Simulation summary

glassy InGaZnO4, O atom (bonded to 1 In and 3 Zn; 2.65 Å from the defect) at an O vacancy holding one H (charge -1; as H on metal; the missing O was bonded to 1 In and 3 Zn; nearest metals Zn at 1.7 Å, Zn at 1.9 Å, Zn at 2.6 Å, In at 3.1 Å and Ga at 3.3 Å)
functional: LAK on r2SCAN geometries
remark: such values missed their lab check; a learned potential made the glass; metals trap two of the electrons, and in HSE06 such forms are almost never as stable as charge +1
quadrupole coupling C_Q of ¹⁷O: -1.45 MHz

Ga–Y pair (neutral atoms, isolated), lowest electronic state found, relative to the separate atoms
functional: scalar-relativistic ωB97M-V
remark: not checked against measurements
interaction energy (2.2 Å apart): 0.623 eV
interaction energy (2.4 Å apart): -0.540 eV

a-MoO3 surface (4.1 OH nm⁻²) representing the native oxide of molybdenum, reaction O-H* + Ru(tmm)(CO)3 → O-Ru(CO)3(tmm·H)* (Ru(tmm)(CO)3 = tricarbonyl(trimethylenemethane)ruthenium) at a full inhibitor layer of (dimethylamino)trimethylsilane (bound by SiMe3(NMe2) + H* → SiC3H9* + C2H7N; 2.7 per nm²), 1.46 nm² cell
functional: r2SCAN+rVV10
remark: a surface atom is drawn up, over an unknown barrier; an unconfirmed saddle; one patch of a glass that a learned potential made
reacting H-C distance at the transition state: 2.02 Å
reacting Ru-O distance at the transition state: 2.78 Å
reacting O-H distance at the transition state: 0.98 Å
reacting Ru-C distance at the transition state: 3.20 Å

Mn–Sn pair (neutral atoms, isolated), lowest electronic state found, head-on collision, by centre-of-mass energy
functional: scalar-relativistic CCSD(T)
remark: not checked against measurements
distance of closest approach (at 1 eV): 2.057 Å
distance of closest approach (at 3 eV): 1.909 Å
distance of closest approach (at 10 eV): 1.667 Å
distance of closest approach (at 30 eV): 1.409 Å